Calculated properties

HSE06 predicts that V8SiGe3 (P422) (at the lattice parameters of Mo8SiGe3) has a lowest zone-center optical phonon frequency (negative if imaginary) of 59.68 cm-1.